DFT results

ordered Cd0.6Zn0.4Se0.2Te0.8 (R3m, No. 160), neutral V_Te center (site 3 of 4), 40-site supercell, all Δμ = 0 relative to the elemental phases | DFT (r2SCAN) | formation energy E_f: 3.13 eV
Ba8ZnGa2 (P-1, No. 2), neutral Ga_i center, 33-site supercell, all Δμ = 0 relative to the elemental phases | PET-MAD-S 1.6 (machine-learned potential) | formation energy E_f: -0.72 eV
Hf3MoC2Si2 (P3m1), neutral C vacancy (next to 6 Hf), 32-atom cell, from the pure elements | PET-OMat-S (machine-learned potential) | formation energy E_f: 3.06 eV
KEuSiS4 (P21/m, No. 11), neutral V_S center (site 1 of 3), 28-site supercell, all Δμ = 0 relative to the elemental phases | hybrid DFT (HSE06) (remark: doubtful: it includes the strain energy of another functional's geometry) | formation energy E_f: 1.28 eV